Computed values

Q: What does HSE06 give for Nb5V (C2/m, no. 12)?
A: The DOS near EF (about ±0.4 eV) is 1.106 states/eV per atom.

Q: What does PBEsol give for the (11-20) face of BaRhAg2In4 (R-3m, no. 166) (4.6 Å thin film)?
A: The E_surf is 0.8 J/m².

Q: What does HSE06 give for Cs2Rb2TeSe (Imma, no. 74) (remark: doubtful: it includes the strain energy of another functional's geometry)?
A: The enthalpy of mixing ΔH_mix from the P4/nmm end members CsRbTe and CsRbSe is 6.238 meV/atom.

Task: estimate the HSE06 result for a (001) slab of IrSbAs (around 9 Å in thickness, indices relative to the ordered structure's axes, outermost As exchanged for Bi) (remark: doubtful: this k-mesh is coarse for a metal).
Answer: electron work function 4.6 eV

Task: estimate the PBEsol result for the (010) face of Co2Pt6Ni (Fmmm, no. 69) (16.8 Å thin film).
Answer: DOS near EF (about ±0.2 eV) 1.023 states/eV per atom, DOS spin polarization near EF -43.58 % and largest single-site spin moment (m_max) 2.060 μ_B

Task: estimate the HSE12s result for RuGa (P4/mmm) (under -1.5% of biaxial strain in the (001) plane).
Answer: DOS near EF (about ±0.4 eV) 0.606 states/eV per atom

Q: What does PET-MAD-S 1.6 (machine-learned potential) give for a neutral V-on-W antisite in WTi2VC4 (R-3m) (32-atom cell, from the pure elements)?
A: The E_f is -1.4 eV.

Task: estimate the HSE06 result for Ti substituting for Zr in ZrTaC2 (R-3m) (1 in 8).
Answer: DOS near EF (about ±0.4 eV) 0.206 states/eV per atom